According to GGA-PBEsol, Na$_{6}$S$_{5}$O in P31m (remark: doubtful: the cell and its end members may not have kept one structure) has an energy of mixing from NaO and NaS in the P-62m structure of -11.17 meV/atom.